Computed values

1. a-HfO₂ with a surface OH coverage of 6.7 per nm², reaction O-H* + ZrCl4 → O-ZrCl3* + HCl at a full inhibitor layer of butanethiol (bound by BuSH + OH* → C4H9S* + H2O; 3.3 per nm²), surface cell area 1.19 nm²: ωB97M-V//r²SCAN+rVV10 (remark: not checked against measurements; from a constrained structure, not a true saddle; one patch of a glass that a learned potential made) E_TS − E(separated reactants) -0.84 eV, barrier height measured from the adsorbed state 0.91 eV, change in transition-state energy on inhibition, inhibited minus uninhibited, most favourable site on each surface 0.82 eV
2. bare Ru(0001), reaction Si(OH)(OtBu)3 → C12H27O4Si* + H* (by O-H scission; Si(OH)(OtBu)3 = tris(tert-butoxy)(hydroxy)silane) at a full inhibitor layer of (dimethylamino)trimethylsilane (bound by SiMe3(NMe2) → SiC5H14N* + ½ H2; 1.9 per nm²), less one molecule per cell,, 1.57 nm² cell: optB88-vdW//r²SCAN+rVV10 (remark: not checked against measurements; an unconfirmed saddle) E_TS − E(separated reactants) -0.91 eV, barrier height measured from the adsorbed state 0.52 eV, change in transition-state energy on inhibition, inhibited minus uninhibited, most favourable site on each surface 0.18 eV
3. Si-OH/Ge-H-terminated Si₀.₅Ge₀.₅(100), every dimer having OH on its Si and H on its Ge, on alternate sides of the row, reaction O-H* + Ru(tmm)(CO)3 → O-Ru(CO)3(tmm·H)* (Ru(tmm)(CO)3 = tricarbonyl(trimethylenemethane)ruthenium) at a full inhibitor layer of (dimethylamino)trimethylsilane (bound by SiMe3(NMe2) + H* → SiC3H9* + C2H7N; 3.3 per nm²), less one molecule per cell,, surface cell area 1.22 nm²: rev-vdW-DF2//r²SCAN+rVV10 (remark: not checked against measurements; one random arrangement of the alloy) E_TS − E(separated reactants) 0.98 eV, barrier height measured from the adsorbed state 1.45 eV, change in transition-state energy on inhibition, inhibited minus uninhibited, most favourable site on each surface 0.54 eV, reaction energy before product desorption, relative to the separated reactants 0.10 eV
4. bare W(110), reaction Ru(tmm)(CO)3 → C7H5O3Ru* + H* (by C-H scission; Ru(tmm)(CO)3 = tricarbonyl(trimethylenemethane)ruthenium) at a full inhibitor layer of aniline (bound by aniline → C6H6N* + ½ H2; 2.7 per nm²), less one molecule per cell,, 1.48 nm² cell: r²SCAN+rVV10 (remark: not checked against measurements) E_TS − E(separated reactants) -2.70 eV, barrier height measured from the adsorbed state 0.53 eV, change in transition-state energy on inhibition, inhibited minus uninhibited, most favourable site on each surface 3.08 eV, reaction energy before product desorption, relative to the separated reactants -3.56 eV
5. bare Cu(111) slab, reaction HfCp2Me2 → Hf(C5H5)2Me* + Me* (HfCp2Me2 = bis(cyclopentadienyl)dimethylhafnium) at a full inhibitor layer of pyridine (bound by pyridine → C5H4N* + ½ H2; 4.7 per nm²), less one molecule per cell,, surface cell area 1.48 nm²: r²SCAN+rVV10 (remark: not checked against measurements; from a constrained structure, not a true saddle; its electronic state is in doubt) E_TS − E(separated reactants) 1.01 eV, barrier height measured from the adsorbed state 1.74 eV, change in transition-state energy on inhibition, inhibited minus uninhibited, most favourable site on each surface 1.37 eV
6. clean (100)-oriented TiN surface, reaction [C4H11O3Si]* + Mo(CO)6 → [C4H11O3Si]Mo(CO)5* + CO at a full inhibitor layer of butyltrihydroxysilane (bound by Si(nBu)(OH)3 → SiC4H11O3* + ½ H2; 5.6 per nm²), surface cell area 1.78 nm²: optB88-vdW//r²SCAN+rVV10 (remark: not checked against measurements; from a constrained structure, not a true saddle) E_TS − E(separated reactants) 6.23 eV, barrier height measured from the adsorbed state 6.66 eV
7. hydroxyl-covered wurtzite ZnO(0001) (bridging OH coverage 5.6 nm⁻²), reaction HfCl4 → HfCl3* + Cl* at a full inhibitor layer of butanethiol (bound by BuSH + OH* → C4H9S* + H2O; 5.5 per nm²), surface cell area 1.44 nm²: HSE06-D3(BJ)//r²SCAN+rVV10 (remark: not checked against measurements; a higher saddle may lie on the way; an unconfirmed saddle; other bonds change too; the polar slab has an unscreened field) E_TS − E(separated reactants) 1.69 eV, barrier height measured from the adsorbed state 2.09 eV
8. NH₂/H-terminated Si(100)-(2×1) (one of each per dimer, all NH₂ on the same side of the dimer row), reaction N-H* + Hf(MeCp)2Me(OMe) → N-Hf(MeCp)2(OMe)* + CH4 (Hf(MeCp)2Me(OMe) = methoxo(methyl)bis(methylcyclopentadienyl)hafnium), surface cell area 1.18 nm²: optB88-vdW//r²SCAN+rVV10 (remark: r2SCAN+rVV10 missed its lab check on barriers) E_TS − E(separated reactants) 0.10 eV
9. a-SiO₂ with a surface OH coverage of 4.1 per nm², reaction O-H* + Ru(EtCp)2 → O-Ru(EtCp)* + EtCpH (Ru(EtCp)2 = bis(ethylcyclopentadienyl)ruthenium) at a full inhibitor layer of (tert-butyl)(dimethylamino)dimethylsilane (bound by SiMe2(tBu)(NMe2) + H* → SiC6H15* + C2H7N; 2.1 per nm²), less one molecule per cell,, surface cell area 1.45 nm²: r²SCAN+rVV10 (remark: not checked against measurements; a higher saddle may lie on the way; an unconfirmed saddle; one patch of a glass that a learned potential made; the slab has a lower form) E_TS − E(separated reactants) 1.50 eV, barrier height measured from the adsorbed state 2.40 eV
10. amorphous Al₂O₃ at an OH density of 7.2 nm⁻², with the O-Ru(C₅H₅)* product of RuCp2 + O-H* → O-Ru(C₅H₅)* + CpH, reaction Ru(C5H5)* + H2 → RuH* + CpH, surface cell area 1.11 nm²: r²SCAN+rVV10 (remark: not checked against measurements; a lower path may exist; one patch of a glass that a learned potential made; the slab has a lower form) E_TS − E(separated reactants) 1.09 eV
11. OH-covered wurtzite CoO(0001) (5.7 bridging OH/nm²) as a model for the native oxide on Co, reaction Ru(EtCp)2 → C14H17Ru* + H* (by C-H scission, and then H2O leaves to the gas; Ru(EtCp)2 = bis(ethylcyclopentadienyl)ruthenium) at a full inhibitor layer of 3-hexyne (bound by hexyne + H* → C6H11*; 2.8 per nm²), less one molecule per cell,, surface cell area 1.40 nm²: optB88-vdW//r²SCAN+rVV10 (remark: not checked against measurements; this method nearly closes the oxide's gap) E_TS − E(separated reactants) 0.26 eV, barrier height measured from the adsorbed state 1.43 eV, change in transition-state energy on inhibition, inhibited minus uninhibited, most favourable site on each surface 0.29 eV, reaction energy before product desorption, relative to the separated reactants -0.08 eV, ΔE_r for non-interacting reactants going to non-interacting products 0.87 eV
12. bare Mo(110) slab, reaction MoCl5 → MoCl4* + Cl* at a full inhibitor layer of butyltrihydroxysilane (bound by Si(nBu)(OH)3 → SiC4H11O3* + ½ H2; 5.2 per nm²), surface cell area 1.54 nm²: r²SCAN+rVV10 (remark: not checked against measurements; includes a rearrangement of the surface; the inhibitors move aside, over an unknown barrier; the reference layer relaxed to a lower form; the top may be a constrained point on the way into the layer) E_TS − E(separated reactants) 1.20 eV